First-principles data

DFT (PBEsol) predicts that an isolated sheet of As2Se3 (+1.2% biaxial strain in its plane) has a CBM depth below vacuum of 4.60 eV.
MS2 predicts that an isolated sheet of CoI2 (on the lattice of CdI2) has a CBM depth below vacuum of 4.98 eV.